Simulation summary

At the r2SCAN+rVV10 level, Tl2NbI5 in P4/mmm shows a maximum on-site magnetic moment of 1.35 Bohr magnetons, a net magnetization of 0.00 T and a ferromagnetic stabilization energy relative to the lowest competing magnetic order of -60 meV per magnetic atom.
At the r2SCAN+U level, Ti$_2$Nb$_4$V$_4$O$_{11}$ in C2/m, no. 12 shows a maximum on-site magnetic moment of 2.17 Bohr magnetons, a net magnetization of 0.00 T and a ferromagnetic stabilization energy relative to the lowest competing magnetic order of -221 meV per magnetic atom.